Simulation summary

PET-MAD-S 1.6 (machine-learned potential) run on tetragonal Al2As3Ga [I-4m2], +1% [001] uniaxial strain finished: E_strained − E_unstrained = 0.521 meV per atom, stress along the uniaxial loading direction (positive for tension) = 0.731 GPa
MACE-MPA-0 (machine-learned potential) run on orthorhombic O6Pb2TiZr [Pmm2], +1.5% (010) biaxial strain, out-of-plane dimension fixed (remark: doubtful: it relaxed to a cell whose proportions differ from the given one's by over 8%) finished: E_strained − E_unstrained = 3.432 meV per atom, ⟨σ∥⟩ (tension positive) = 2.373 GPa
SevenNet-l3i5 (machine-learned potential) run on hexagonal Ir11Ni [P-6m2], +2.4% strain along the [1-100] axis, no transverse cell relaxation finished: E_strained − E_unstrained = 11.42 meV per atom, stress along the uniaxial loading direction (positive for tension) = 10.27 GPa
LDA run on Al7InN4P4 [Cm], +1% biaxial strain in the (010) plane finished: E_strained − E_unstrained = 2.393 meV per atom, ⟨σ∥⟩ (tension positive) = 2.552 GPa
r2SCAN+D3(BJ) run on trigonal HfS4Ti [P-3m1], +2% (0001) biaxial strain, out-of-plane dimension fixed finished: E_strained − E_unstrained = 8.602 meV per atom, ⟨σ∥⟩ (tension positive) = 3.411 GPa
PET-OMAD-S (machine-learned potential) run on IIn, two-dimensional crystal, uniaxial ΔL/L0 = -0.5% along the in-plane direction orthogonal to a shortest lattice vector finished: E_strained − E_unstrained = 0.024 meV per atom, in-plane uniaxial stress (+ tensile, − compressive) = -0.027 N/m
CHGNet 0.3.0+D3(BJ) (machine-learned potential) run on orthorhombic AlInO3 [Imma], +1% biaxial strain parallel to (010) finished: E_strained − E_unstrained = 2.220 meV per atom, ⟨σ∥⟩ (tension positive) = 3.506 GPa
PBEsol run on Sc3GaN4 [R-3m], +2.25% uniaxial strain along [11-20] finished: E_strained − E_unstrained = 5.217 meV per atom, stress along the uniaxial loading direction (positive for tension) = 6.902 GPa
PBE run on monoclinic GeN4Si2 [Cc], +1.6% [100] uniaxial strain finished: E_strained − E_unstrained = 1.720 meV per atom, stress along the uniaxial loading direction (positive for tension) = 3.435 GPa
MACE-MPA-0 (machine-learned potential) run on Ca2Br3Cl [Pm], -1.2% uniaxial strain along [001] finished: E_strained − E_unstrained = -0.086 meV per atom, stress along the uniaxial loading direction (positive for tension) = -0.016 GPa
PBEsol run on tetragonal Hg5Se4Te [I-4m2], -1% [001] uniaxial strain finished: E_strained − E_unstrained = 0.204 meV per atom, stress along the uniaxial loading direction (positive for tension) = -0.206 GPa
PET-OMAD-S+D3(BJ) (machine-learned potential) run on NaSrIn3P4 [P-43m], +2% biaxial strain in the (001) plane finished: E_strained − E_unstrained = 4.636 meV per atom, ⟨σ∥⟩ (tension positive) = 1.364 GPa
PET-OMAD-S (machine-learned potential) run on monoclinic Ge7Si6Sn [C2], +0.5% biaxial strain parallel to (100) finished: E_strained − E_unstrained = 0.415 meV per atom, ⟨σ∥⟩ (tension positive) = 0.601 GPa
MACE-MPA-0 (machine-learned potential) run on orthorhombic Ge3SiTi2 [C222], +2% biaxial strain parallel to (001) finished: E_strained − E_unstrained = 9.709 meV per atom, ⟨σ∥⟩ (tension positive) = 4.761 GPa
PET-OMat-S (machine-learned potential) run on tetragonal GeN8Si5 [I-4], +4.5% biaxial strain parallel to (100) finished: E_strained − E_unstrained = 44.97 meV per atom, ⟨σ∥⟩ (tension positive) = 15.77 GPa
PET-OMat-S+D3(BJ) (machine-learned potential) run on trigonal MoS2Se2W [P3m1], -1.2% biaxial strain parallel to (0001) finished: E_strained − E_unstrained = 4.113 meV per atom, ⟨σ∥⟩ (tension positive) = -3.010 GPa
SevenNet-l3i5 (machine-learned potential) run on orthorhombic CoCuGaSb [Pmc21], -1% biaxial strain parallel to (001) finished: E_strained − E_unstrained = 0.339 meV per atom, ⟨σ∥⟩ (tension positive) = -0.378 GPa
SevenNet-0 (machine-learned potential) run on 10H-SZn [P63mc], +2.4% strain along the [0001] axis, no transverse cell relaxation finished: E_strained − E_unstrained = 4.487 meV per atom, stress along the uniaxial loading direction (positive for tension) = 2.920 GPa
LDA run on cubic C [Fd-3m], -1.5% [110] uniaxial strain finished: E_strained − E_unstrained = 4.785 meV per atom, stress along the uniaxial loading direction (positive for tension) = -18.82 GPa
PET-MAD-S 1.6 (machine-learned potential) run on hexagonal BaPd5 [P6/mmm], +4.5% shear deformation between [11-20] and [1-100] finished: E_strained − E_unstrained = 4.354 meV per atom, shear stress = 1.646 GPa
PBEsol run on CuSnO2, sheet, +0.75% biaxial strain in its plane finished: E_strained − E_unstrained = 1.204 meV per atom, mean in-plane 2D stress (positive = tensile) = 0.825 N/m
PET-OMAD-S (machine-learned potential) run on hexagonal BNi6Si2 [P-62m], +1.6% (10-10) biaxial strain, out-of-plane dimension fixed finished: E_strained − E_unstrained = 7.160 meV per atom, ⟨σ∥⟩ (tension positive) = 6.919 GPa
LDA run on trigonal Ge3Si5 [P3m1], -3% biaxial strain parallel to (0001) finished: E_strained − E_unstrained = 26.90 meV per atom, ⟨σ∥⟩ (tension positive) = -7.414 GPa
PBEsol run on orthorhombic Mg3SeTe2 [Imm2], +0.75% biaxial strain parallel to (010) finished: E_strained − E_unstrained = 0.643 meV per atom, ⟨σ∥⟩ (tension positive) = 0.464 GPa